Calculated properties

AlN, complex of B replacing Al and the N vacancy, charge state 0, total spin 1/2, point group approx. Cs by r²SCAN on HSE06 geometries → sum of Al atomic spin populations 0.25 electrons, sum of B atomic spin populations 0.53 electrons, sum of N atomic spin populations 0.21 electrons
monoclinic P21/c Hf₀.₅Zr₀.₅O₂ with 12.5% cation-site Al doping and 3.12% of O sites vacant for charge compensation, film constrained in plane to the (001) net of the polar phase, biaxially strained by 0%, own lowest-energy orientation, alloy modeled by one Hf₁₄Zr₁₄Al₄O₆₂ SQS by HSE06 on r²SCAN+rVV10 geometries (remark: not checked against measurements; a more distorted form of the stress-free polar phase is lower) → highest occupied state relative to that of the polar Pca2_1 film (anion alignment) 0.04 eV, conduction-band offset relative to the polar Pca21 film (anion-aligned) 0.51 eV
monoclinic (P21/c) ZrO2 with Ba on 3.12% of the cation sites and Mo on 3.12% of the cation sites, stress-free, one quasi-random Zr30BaMoO64 cell by DFT (r2SCAN) (remark: not checked against measurements) → calculated band gap (counting any defect levels) 1.8 eV
the reaction CH3CH2I* → CH3CHI* + H* on Ru(0001) precovered with 5.9 CH3 per nm², 1.02 nm² cell by rev-vdW-DF2 (remark: this method missed its lab check on clean surfaces' barriers; the barrier may be too high, as the path starts above the reactants' lowest state) → E_a from the adsorbed reactant 0.91 eV
NH₃* → NH₂* + H* on N-precovered, Si-terminated TaSi₂(101̄2) (7.9 N/nm²), supercell area of 1.53 nm² by harmonic transition-state theory on optB88-vdW//rev-vdW-DF2 (remark: the same calculation in rev-vdW-DF2 missed its lab check on clean surfaces' barriers; the barrier may be too high, as the path starts above the reactants' lowest state; the surface itself rearranges; the layer rearranges into a higher form than its reference, and a lower one may exist; the search may have missed a lower arrangement of the layer; may include a further rebuilding of the surface; any barrier to entering the layer is left out) → common logarithm of the reaction probability per surface collision from the gas phase at 300 °C, layer blocking not included -2.4
bare Al(111), C atom (bonded to 3 H and C; one of 4 alike) of intact adsorbed Hf(NEtMe)4, coverage 0.69 per nm² by r²SCAN on r²SCAN+rVV10 geometries (remark: the hole is probably overscreened in this small cell; a charge-transfer final state, so the main line may lie higher) → Bader charge on C in the core-hole state, including the charge of the hole -1.10 e, adsorbate Bader electron gain in the core-hole state (overstates charge transfer) 0.50
Mo(N(CH3)2)4 adsorbed on Mo(321) precovered with 5.4 CH3 per nm², supercell area of 1.67 nm² by optB88-vdW//rev-vdW-DF2 (remark: the same calculation in rev-vdW-DF2 missed its lab check on clean surfaces; the layer rearranges into a higher form than its reference, and a lower one may exist; the search may have missed a lower arrangement of the layer) → binding energy to the surface (negative if bound) -2.23 eV
α-quartz SiO2(10-10) with 7.6 vicinal silanols per nm², etch step (*O)Si(OH)3 + H2O(g) → *OH + Si(OH)4(g) (H2O breaking the last Si-O back bond, with a neighbouring group of the surface as the proton's relay; once the site has reacted with 2 H2O), 1.31 nm² cell by HSE06-D3(BJ)//r²SCAN+rVV10 with a ωB97M-V cluster correction (remark: r2SCAN+rVV10 missed its lab check on barriers) → activation energy E_a with respect to the adsorbed reactant state 2.08 eV, energy of the transition state with respect to the infinitely separated reactants 1.32 eV, energy barrier for the back reaction from the adsorbed product complex 1.57 eV
amorphous In-Ga oxide (In:Ga = 2:1), O atom (neighbours Ga at 2.02 Å (which has 5 O), Ga at 2.02 Å (5 O), In at 2.11 Å (5 O), In at 2.36 Å (6 O); 3.03 Å from the defect) at an O vacancy (charge 0; the missing O was bonded to 2 In and 2 Ga; nearest metals In at 1.8 Å, Ga at 1.8 Å, In at 2.1 Å, Ga at 2.3 Å and Ga at 3.7 Å) by DFT (r2SCAN) (remark: not checked against measurements; a learned potential made the glass; with the core hole its sign may differ) → initial-state O 1s binding energy relative to the average for oxygen in the defect-free film 0.16 eV, O 1s binding energy shift in the initial-state approximation, relative to the same atom without the defect 0.63 eV
hexagonal NbSi₂ (space group P6₂22), freestanding 1.13 nm (101̄1) film, 29 atomic planes, both surfaces truncated at the Si plane 0.67 Å above the next Si plane by RPBE on rescaled r²SCAN geometries (remark: partly reconstructed from the ideal cut) → Fermi-level DOS per atom 0.354 states/(eV atom)
amorphous In-Ga oxide (In:Ga = 1:1), O atom (bonded to 2 Ga; 2.33 Å from the defect) at an O vacancy with one H 2.5 Å away (charge -1; as H on metal; the missing O was bonded to 3 In; the metals nearest to the vacant site are In at 1.6 Å, In at 1.9 Å, In at 2.2 Å, Ga at 3.2 Å and In at 3.5 Å) by HSE06 on r²SCAN geometries (remark: such values missed their lab check; a learned potential made the glass; metals trap two of the electrons, and in HSE06 such forms are almost never as stable as charge +1) → C_Q(¹⁷O) -6.35 MHz
Ga replacing Si near the interface of a SiO₂ overlayer on Si₃N₄, site in the amorphous SiO₂ film, 1.1 Å off interface 2, bonds to 1 nitrogen and 3 oxygen by hybrid DFT (HSE06) (remark: one site in one model) → integrated spin density in charge state 0 1 μB, shortest bond length of the Ga atom, to O, charge state 0 1.790 Å, IAO partial charge on Ga (charge state 0) 1.14 e, largest local magnetic moment by Hirshfeld analysis, on N, charge state 0 0.61 μB
reaction Cu(hfac)(cod)* + O* → Cu(hfac)* + cyclo[CH(O)CH2CH2CHCHCH2CH2CH]* on Cu(111), cod: 1,5-cyclooctadiene, hfac: hexafluoroacetylacetonate by rev-vdW-DF2 (remark: this method puts whole depositions too far uphill) → reaction energy with each species adsorbed separately 0.13 eV
amorphous phase of InGaZnO₄ (270 K/ps quench), O atom (neighbours Zn at 1.87 Å (which has 3 O), Ga at 1.94 Å (5 O), In at 2.18 Å (6 O), Ga at 2.20 Å (5 O); 2.79 Å from the defect) at an O vacancy (charge +2; the missing O was bonded to 1 Ga and 2 Zn; nearest metals Zn at 2.2 Å, Zn at 2.4 Å, Ga at 2.5 Å, Ga at 2.7 Å and Ga at 2.7 Å), spectral broadening 1 eV, measured ZnO peak used as the energy calibration standard by LAK with a full core hole on r²SCAN geometries (remark: not checked against measurements; a learned potential made the glass; includes a lasting rearrangement of the glass) → X-ray absorption cross-section σ at O K-edge peak 1 of 2 1.30 Mb, O K-edge absorption cross section at the 2nd of 2 peaks 0.51 Mb
Ta substituting for Ir at the Σ5 (310)[001] symmetric tilt grain boundary in CsCl-type IrAl, one solute atom per 0.85 nm² by DFT (r2SCAN) (remark: not checked against measurements) → Rice-Wang embrittlement energy per solute atom, signed negative for embrittlers and positive for cohesion enhancers, solute at its lowest-energy site on either fracture surface 0.20 eV, ΔW_sep (solute at its lowest-energy fracture-surface site) 0.04 J/m^2, free surface segregation energy E_seg (bulk IrAl substitutional reference, solute in its lowest-energy site on either fracture surface, exothermic negative) -1.85 eV
Ge(100)-(2×1) passivated with one H per dimer atom, in which 3.1 H/nm² have been swapped for F, 1.28 nm² supercell by r²SCAN+rVV10 → mean Bader charge per added fluorine atom bonded to 1 Ge -0.71 e, average F-Ge distance for added F with 1 bonded Ge neighbors 1.752 Å
Si₄O₅N₂/Si(001), Si atom (bonded to 1 P at 2.29 Å and 3 Si at 2.32 to 2.34 Å; bonded to the added P; 2.3 Å into the Si from the interface) at a Si dangling bond (backed by three Si, a model of the Pb1 centre) with P in place of the Si (charge 0; 0.9 Å into the Si from the interface) in a stack by PBEsol ΔSCF on HSE06 geometries (remark: atoms' shifts narrowly missed their lab check; one small model of the interface; the frozen core made Si's shifts 12% too large in test molecules) → Si 2p binding energy minus its mean over interior atoms of the silicon without the defect 0.00 eV, initial-state contribution to the Si 2p core-level shift relative to the mean line position inside the defect-free Si -0.12 eV, Si 2p final-state shift, referenced to the mean peak position in the interior of the pristine Si 0.12 eV
amorphous In-Ga-Zn oxide (In:Ga:Zn = 3:2:1), Ga atom (bonded to 4 O at 1.82 to 1.88 Å), defect-free, quenched sample 8 by HSE06 on r²SCAN geometries (remark: such values missed their lab check; a learned potential made the glass; the sign means little, as η is near 1) → ⁷¹Ga C_Q 15.3 MHz
InP, complex of Be replacing In and S replacing P, charge 0, atom: Be with 3 P at 2.22 Å and 1 S at 2.36 Å, part of the defect by r²SCAN ΔSCF (remark: such values missed their lab check, which had only other elements; one k-point can split like atoms by about 0.3 eV) → Be 1s core-level shift with respect to Be_In in the -1 charge state 0.77 eV
fluorinated monoclinic ZrO2(-111), with 18.0 F per nm², reaction Zr* + 4 F* + 3 Hacac(g) → Zr vacancy + ZrF(acac)3(g) + 3 HF(g) at a top Zr atom (originally bonded to 6 F; already out on the surface, 6.4 Å from its lattice site), in a rebuilt form of the surface, 1.33 nm² cell by HSE06-D3(BJ)//r²SCAN+rVV10 (remark: r2SCAN+rVV10 missed its lab check on which materials etch; the surface has many rebuilt forms, and lower ones may exist; the surface is metastable, as it has a lower form) → ΔE_overall per atom removed 2.32 eV
Sn-doped tetragonal Hf₀.₅Zr₀.₅O₂ (P42/nmc) with 6.25% of the cation sites substituted, film constrained in plane to the (111) net of the polar phase, biaxially strained by +2%, own lowest-energy orientation, alloy modeled by one Hf₁₅Zr₁₅Sn₂O₆₄ SQS by DFT (r2SCAN) (remark: not checked against measurements; the tetragonal cell is distorted, and is tetragonal only on average) → mean high-frequency relative permittivity 4.79
aqueous Si–N bond cleavage in Si(NHSiH₃)(OH)₂-NHSiH₃ (Si3N4 cluster model) by H2O with the assistance of H₃PO₄, plus 3 explicit H2O, etchant conc. 1 M, proceeding associatively by ωB97M-V/C-PCM//B3LYP-D4 (remark: this method missed its lab check; another of the molecules may react from a side branch more easily; ωB97M-V's Si-N barriers are far below those from measured etch rates) → ΔG‡(25 °C, largest rise from reactants or any earlier minimum) 55.9 kJ mol⁻¹
CHCHCCHCHCO adsorbed on Rh(100) by optB88-vdW//rev-vdW-DF2 (remark: the same calculation in rev-vdW-DF2 missed its lab check) → energy of formation from CH₄(g), H₂O(g) and H₂(g) 5.08 eV
TiSi₂O₆ in non-crystalline form, one He atom by PBE0-D3(BJ) on r²SCAN+rVV10 geometries (remark: not checked against measurements; a learned potential made the glass; in some cells counted from a lower form of the glass) → median migration energy E_m of 5 model cells (deepest site to the peak of the lowest-barrier path across the glass) 0.30 eV
Sb₂Te₃, Te primary knock-on atom (PKA), tetradymite, 6 × Sb coordination, 140-atom box at 0 K, r2SCAN+rVV10 equilibrium lattice, recoil about 3° off [112̄0] and 45° off a bond, impact parameter 0.2 Å to the Te atom 4.3 Å downstream, one 22.6 eV trajectory by RPBE on r²SCAN geometries (remark: not checked against measurements) → highest potential energy of any trajectory frame, referenced to the ideal crystal 13.93 eV
3C-SiC (space group F4̄3m), complex of a C-on-Si antisite defect and N replacing C, 3C polytype, charge 0, spin 1/2, about C3v symmetry, nucleus: C with 4 Si at 1.88 to 1.89 Å, 5.12 Å from the atom with the most spin by r²SCAN on HSE06 geometries → spin density integrated over the atom's Voronoi cell 0.003 electrons
O vacancy near the amorphous HfO₂/amorphous SiO₂ interface (model 2), 5.3 Å into the amorphous SiO2 from interface 1, total charge 0, reaction: Si-Si + HF → Si-F + H-Si by r²SCAN + harmonic transition-state theory (remark: one path at one site in one model; only H's modes are counted; no tunnelling; not checked against measurements) → k_H/k_D for the forward reaction at 125 °C 3.1, k_H/k_D for the forward reaction at 400 °C 2.2, reverse H/D kinetic isotope effect at 125 °C 2.0, reverse H/D kinetic isotope effect at 400 °C 1.6
Ga(CH3)3/TaC(100) (clean surface), undissociated, 0.78 molecules/nm² by vdW-DF2 → shortest bond from adsorbate Ga to surface C 2.36 Å
cubic BP (space group F4̄3m), substitutional Sb solute on the B site at a coherent (111) twin boundary, rotation twin, q = 0 by HSE06 on r²SCAN geometries (VASP) (remark: not checked against measurements; a lower structure may be missing) → segregation energy at the site closest to the fault plane (negative = bound) 0.136 eV, E_seg at the most stable site near the fault, negative for binding -0.223 eV
orthorhombic Hf0.5Zr0.5O2 between TiN(111) electrodes, added O atom (bonded to 4 Ti at 1.90 to 2.01 Å; 2.6 Å into the electrode from the electrode's outer plane that the polarization points towards) at interstitial O (2.6 Å into the electrode from the electrode's outer plane that the polarization points towards) in a stack by PBEsol ΔSCF on r²SCAN geometries (remark: atoms' shifts narrowly missed their lab check; one small model of the interface; a lower structure may be missing; the stack's own moments are left out; the shift's zero is unsure by a few tenths of an eV; includes this model's interface dipole) → O 1s CLS referenced to the mean line 3 to 5.5 Å from the electrode in the orthorhombic Hf₀.₅Zr₀.₅O₂ without the defect -1.09 eV, initial-state part of the O 1s shift (relative to the mean line 3 to 5.5 Å from the metal in the orthorhombic Hf0.5Zr0.5O2 without the defect) -0.48 eV, final-state (screening) part of the O 1s shift (relative to the mean line 3 to 5.5 Å from the metal in the orthorhombic Hf0.5Zr0.5O2 without the defect) -0.61 eV
β-PbF2(111), reaction Pb* + 2 F* + H(Me2amd)(g) → Pb vacancy + PbF(Me2amd)(g) + HF(g) (Me2amd = N,N'-dimethylacetamidinate) at a top Pb atom (originally bonded to 7 F), 1.35 nm² cell by rev-vdW-DF2//r²SCAN+rVV10 (remark: r2SCAN+rVV10 missed its lab check on which materials etch; may include a rearrangement of the surface; the vacancy's form may be peculiar to r2SCAN+rVV10) → ΔE_overall per atom removed 3.42 eV
amorphous In-Ga-Zn oxide (In:Ga:Zn = 5:1:3), O atom (bonded to 2 In and 1 Zn; 2.91 Å from the defect) at an O vacancy holding two H (charge 0; as two H on metals; the missing O was bonded to 2 In, 1 Ga and 1 Zn; nearest metals Zn at 2.1 Å, Ga at 2.1 Å, In at 2.2 Å, In at 2.3 Å and In at 3.4 Å) by HSE06 on r²SCAN geometries (remark: such values missed their lab check; a learned potential made the glass) → C_Q(¹⁷O) 5.19 MHz